Simulation summary

HSE06 ΔSCF on r2SCAN+rVV10 geometries predicts that a surface O atom (bonded to H and Hf, and to Al of the adsorbate; 0.4 Å above the adsorbate-free surface's top heavy atom) beside intact adsorbed AlHMe2 on hydroxylated (-111) surface of monoclinic HfO<sub>2</sub> with 2.3 terminal and 2.3 bridging OH groups per nm² (coverage 0.76 per nm²) (remark: its lab check passed, but had no case like this; a bond of the surface opens) has an O 1s core-level binding energy (CLBE, from the surface's pre-adsorption vacuum level, aligned to one measured peak) of 537.11 eV and an E<sub>B</sub>(O 1s) − E<sub>B</sub>(substrate O 1s) of 1.91 eV.

PBEsol ΔSCF on r2SCAN+rVV10 geometries predicts that a surface O atom (bonded to 3 La, and to Al of the adsorbate; 0.3 Å below the adsorbate-free surface's top heavy atom; one of 2 alike) beside the adsorbed product of the step O-H* + O-AlMe(OiPr)* → (O)2Al(OiPr)* + CH4 (earlier: AlMe2(OiPr) monomer binds at O-H and loses Me as CH4) on hydroxylated hexagonal La2O3(0001), with 10.0 OH per nm² (coverage 0.83 per nm²) (remark: its lab check passed, but had no case like this; one of several forms of this termination; the surface is metastable, as it has a lower form; the product may have lower forms; a little less sure, as it converged slowly) has an O 1s core-level binding energy (CLBE, from the surface's pre-adsorption vacuum level, aligned to one measured peak) of 532.88 eV.

r2SCAN ΔSCF on r2SCAN+rVV10 geometries predicts that a surface O atom (bonded to Si, and to Zr of the adsorbate; accepting an H bond from N; 0.1 Å above the adsorbate-free surface's top heavy atom) beside reacted Zr(NEtMe)4 (turned into C12H33N4Zr (with H from the slab, on O)) on (0001)-oriented β-Si<sub>3</sub>N<sub>4</sub> with surface concentrations of 6.0 × 10¹⁴ OH/cm² and 6.0 × 10¹⁴ NH/cm² (coverage 0.67 per nm²) (remark: its lab check passed, but had no case like this; the surface is metastable, as it has a lower form; other products may be lower) has an O 1s core-level binding energy (CLBE, from the surface's pre-adsorption vacuum level, aligned to one measured peak) of 535.55 eV.

PBEsol ΔSCF on r2SCAN+rVV10 geometries gives an O atom (in C6H18N3O3Zr; bonded to 2 O; accepting an H bond from O) of the adsorbed product of the step O-Zr(NMe2)3* + O3 → O-Zr(NMe2)2(NMeCH2-OOOH)* (earlier: Zr(NMe2)4 binds at O-H and loses NMe2 as HNMe2) on (101) surface of α-cristobalite SiO<sub>2</sub> with a single-silanol density of 4.9 nm⁻² (coverage 0.61 per nm²) (remark: its lab check passed, but had no case like this; the product may have lower forms; less sure, as electrons probably drifted into a level that the hole pulls down) an O 1s core-level binding energy (CLBE, from the surface's pre-adsorption vacuum level, aligned to one measured peak) of 540.71 eV and an E<sub>B</sub>(O 1s) − E<sub>B</sub>(substrate O 1s) of 2.77 eV.

PBEsol ΔSCF on r2SCAN+rVV10 geometries predicts that an O atom (bonded to N) of intact adsorbed Co(CO)3(NO) on pristine Rh(111) (coverage 1.01 per nm²) (remark: its lab check passed, but had no case like this; at best metastable, as a reacted form is lower; a charge-transfer final state, so the main line may lie higher) has an O 1s BE (vs. E<sub>F</sub>, one-point calibration to experiment) of 532.83 eV.

PBEsol ΔSCF on r2SCAN+rVV10 geometries predicts that a surface O atom (bonded to H and Zr, and to Si of the adsorbate; 0.9 Å above the adsorbate-free surface's top heavy atom) beside intact adsorbed SiCl4 on OH-terminated m-ZrO<sub>2</sub>(-111) (4.5 bridging OH nm⁻²) (coverage 0.75 per nm²) (remark: its lab check passed, but had no case like this; partly dissociated, with a bond stretched by over 18%; a bond of the surface opens) has an O 1s core-level binding energy (CLBE, from the surface's pre-adsorption vacuum level, aligned to one measured peak) of 537.27 eV and an E<sub>B</sub>(O 1s) − E<sub>B</sub>(substrate O 1s) of 2.44 eV.

PBEsol ΔSCF on r2SCAN geometries gives an O atom (bonded to 3 Hf at 2.01 to 2.15 Å; 2.7 Å from the defect's centre; 4.3 Å into the monoclinic HfO2(010) from the electrode's outer plane) at N on O's site (2.1 Å into the monoclinic HfO2(010) from the electrode's outer plane) in a stack of TiN(001)/m-HfO<sub>2</sub>(010)/TiN(001) (+3.7 O/nm²) (remark: atoms' shifts narrowly missed their lab check; one small model of the interface; the oxide's binding energies are probably too high) a Fermi-level-referenced O 1s binding energy (calibrated with one measured line) of 530.50 eV.

HSE06 ΔSCF on r2SCAN+rVV10 geometries predicts that a surface O atom (bonded to Ga and In; accepting an H bond from N; 0.4 Å below the adsorbate-free surface's top heavy atom) beside reacted SiH2(NEt2)2 (turned into C8H23N2Si (with H from the slab, on Ga and O)) on am-InGaZnO<sub>4</sub> with a surface OH concentration of 6.9 per nm² (coverage 0.43 per nm²) (remark: its lab check passed, but had no case like this; one small patch, and a learned potential made the glass; the surface is metastable, as it has a lower form; other products may be lower) has an O 1s core-level binding energy (CLBE, from the surface's pre-adsorption vacuum level, aligned to one measured peak) of 534.09 eV and an E<sub>B</sub>(O 1s) − E<sub>B</sub>(substrate O 1s) of -0.44 eV.

HSE06 ΔSCF on r2SCAN+rVV10 geometries gives an O atom (bonded to Mo, and to Si of the surface; O-Mo 1.89 Å, O-surface Si 1.68 Å) of intact adsorbed MoO2Cl2 on bare Si(100), with buckled dimers (p(2×2)) (coverage 0.85 per nm²) (remark: its lab check passed, but had no case like this; at best metastable, as a reacted form is lower; less sure, as electrons probably drifted into a level that the hole pulls down) an O 1s core-level binding energy (CLBE, from the surface's pre-adsorption vacuum level, aligned to one measured peak) of 536.20 eV.

PBEsol ΔSCF on r2SCAN+rVV10 geometries predicts that an O atom (bonded to C, and to 2 Co of the surface) of intact adsorbed tricarbonyl(1,3-cyclohexadiene)ruthenium on pristine Co(0001) (coverage 1.19 per nm²) (remark: its lab check passed, but had no case like this) has an O 1s BE (vs. E<sub>F</sub>, one-point calibration to experiment) of 531.64 eV.

HSE06 ΔSCF on r2SCAN+rVV10 geometries predicts that a surface O atom (bonded to 2 Ti, and to Ti of the adsorbate; 1.1 Å below the adsorbate-free surface's top heavy atom) beside the adsorbed product of the step O-TiBr3* + H2O → O-TiBr2(OH)* + HBr (earlier: TiBr4 binds at O-H and loses Br as HBr) on hydroxylated anatase TiO<sub>2</sub>(001) surface (4.7 terminal OH/nm²) (coverage 0.78 per nm²) (remark: its lab check passed, but had no case like this; the real surface's full reconstruction is left out; the product may have lower forms) has an O 1s core-level binding energy (CLBE, from the surface's pre-adsorption vacuum level, aligned to one measured peak) of 535.90 eV and an E<sub>B</sub>(O 1s) − E<sub>B</sub>(substrate O 1s) of 0.15 eV.

HSE06 ΔSCF on r2SCAN+rVV10 geometries gives an O atom (bonded to C, and to Al of the surface) of intact adsorbed acetic acid on hydroxyl-covered α-Al<sub>2</sub>O<sub>3</sub>(0001) bearing 5.1 bridging and 5.1 terminal OH per nm² (coverage 0.73 per nm²) (remark: a bond of the surface opens) an O 1s core-level binding energy (CLBE, from the surface's pre-adsorption vacuum level, aligned to one measured peak) of 539.38 eV and an E<sub>B</sub>(O 1s) − E<sub>B</sub>(substrate O 1s) of 2.89 eV.

r2SCAN ΔSCF on r2SCAN+rVV10 geometries predicts that an O atom (bonded to C and Ti, and to Ir of the surface; one of 3 alike) of intact adsorbed Ti(OMe)4 on bare Ir(111) (coverage 0.98 per nm²) (remark: its lab check passed, but had no case like this) has an O 1s BE (vs. E<sub>F</sub>, one-point calibration to experiment) of 530.88 eV.

PBEsol ΔSCF on r2SCAN+rVV10 geometries gives an O atom (bonded to Mo; one of 2 alike) of intact adsorbed MoO2Cl2 on AlN(10-10), with one F on each top Al and one H on each top N (coverage 1.08 per nm²) (remark: its lab check passed, but had no case like this) an O 1s core-level binding energy (CLBE, from the surface's pre-adsorption vacuum level, aligned to one measured peak) of 537.11 eV.

r2SCAN ΔSCF on r2SCAN+rVV10 geometries predicts that a surface O atom (bonded to H and In, and to Hf of the adsorbate; 0.5 Å above the adsorbate-free surface's top heavy atom) beside reacted Hf(NEtMe)4 (turned into C12H33HfN4 (with H from the slab, on O)) on hydroxylated bixbyite In2O3(111), with 3.4 bridging OH per nm² (coverage 0.56 per nm²) (remark: its lab check passed, but had no case like this; other products may be lower) has an O 1s core-level binding energy (CLBE, from the surface's pre-adsorption vacuum level, aligned to one measured peak) of 535.88 eV, an E<sub>B</sub>(O 1s) − E<sub>B</sub>(substrate O 1s) of 2.01 eV, an O 1s XPS shift due to initial-state effects, measured from the substrate's own peak of 0.94 eV and a final-state term of ΔE<sub>B</sub>(O 1s) relative to the substrate peak of 1.07 eV.

HSE06 ΔSCF on r2SCAN+rVV10 geometries predicts that a surface O atom (bonded to H and 2 Zn; accepting an H bond from O; 0.2 Å above the adsorbate-free surface's top heavy atom) beside the adsorbed product of the step O-H* + In(NMe2)3 → O-In(NMe2)2* + HNMe2 on (0001) face of wurtzite-structure ZnO after hydroxylation, carrying 5.6 OH bridges per nm² (coverage 0.92 per nm²) (remark: its lab check passed, but had no case like this; the slab has an unscreened polarization field; the slab's own field lowers the top's lines by roughly 0.2 eV against the substrate's; the product may have lower forms; less sure, as electrons probably drifted into a level that the hole pulls down) has an O 1s core-level binding energy (CLBE, from the surface's pre-adsorption vacuum level, aligned to one measured peak) of 534.56 eV and an E<sub>B</sub>(O 1s) − E<sub>B</sub>(substrate O 1s) of 1.45 eV.

RPBE ΔSCF on r2SCAN+rVV10 geometries predicts that an O atom (in CO; bonded to C, and to 3 Ti of the surface) of the adsorbed product of the step CoCp(CO)2 → Co(C5H5)(CO)* + CO* on pristine Ti(0001) (coverage 0.84 per nm²) (remark: its lab check passed, but had no case like this; the product may have lower forms) has an O 1s BE (vs. E<sub>F</sub>, one-point calibration to experiment) of 532.37 eV.

PBEsol ΔSCF on r2SCAN+rVV10 geometries gives a surface O atom (bonded to 3 Ti; 0.2 Å below the adsorbate-free surface's top heavy atom) beside the adsorbed product of the step O-H* + AlMe3 → O-AlMe2* + CH4 on O/TiN(111) (1 ML in bulk-continuation N sites, 1/3 of the O present as OH) (coverage 1.08 per nm²) (remark: its lab check passed, but had no case like this; an idealized termination; the product may have lower forms) an O 1s BE (vs. E<sub>F</sub>, one-point calibration to experiment) of 530.20 eV.

PBEsol ΔSCF on r2SCAN+rVV10 geometries predicts that an O atom (bonded to H and C; donating an H bond to O) of intact adsorbed acetic acid on amorphous Ta2O5 with 4.7 OH per nm² (coverage 0.79 per nm²) (remark: its lab check passed, but had no case like this; one small patch, and a learned potential made the glass; the surface is metastable, as it has a lower form; at best metastable, as a reacted form is lower) has an O 1s core-level binding energy (CLBE, from the surface's pre-adsorption vacuum level, aligned to one measured peak) of 538.57 eV and an E<sub>B</sub>(O 1s) − E<sub>B</sub>(substrate O 1s) of 3.23 eV.

r2SCAN ΔSCF on r2SCAN+rVV10 geometries gives an O atom (bonded to O, and to In of the surface) of intact adsorbed O2 on bare InP(110) (coverage 0.68 per nm²) (remark: its lab check passed, but had no case like this; a bond of the surface opens; less sure, as electrons probably drifted into a level that the hole pulls down) an O 1s core-level binding energy (CLBE, from the surface's pre-adsorption vacuum level, aligned to one measured peak) of 535.78 eV.

r2SCAN ΔSCF on r2SCAN+rVV10 geometries gives a surface O atom (bonded to N of the adsorbate; 2.0 Å above the adsorbate-free surface's top heavy atom) beside reacted NF3 (split into NO (with O from the slab, with no bond to the surface) and 3 × F (on Ga)) on bare (010) face of beta-Ga<sub>2</sub>O<sub>3</sub> (coverage 0.73 per nm²) (remark: its lab check passed, but had no case like this; the surface is metastable, as it has a lower form; other products may be lower; less sure, as electrons probably drifted into a level that the hole pulls down) an O 1s core-level binding energy (CLBE, from the surface's pre-adsorption vacuum level, aligned to one measured peak) of 541.08 eV, an E<sub>B</sub>(O 1s) − E<sub>B</sub>(substrate O 1s) of 4.74 eV and a final-state term of ΔE<sub>B</sub>(O 1s) relative to the substrate peak of -0.23 eV.